Simulation summary

Ag3Cu3Sn2 intermetallic in No. 25 by PBEsol (remark: without LO-TO splitting) => highest Γ-point phonon frequency 187 cm-1
Mn2PtPd in Pmmm by PBEsol => E_f -0.29 eV/atom
Sb in No. 221, starting from the P21/m structure by PBEsol => B0 63 GPa [measured: Sb (R-3m): bulk modulus 38.3 GPa (measurement temperature between 1 and 300 K)]
BaSrTi2O6 (barium strontium titanium oxide) in No. 123 by PBE (remark: without LO-TO splitting) => highest Γ-point phonon frequency 683 cm-1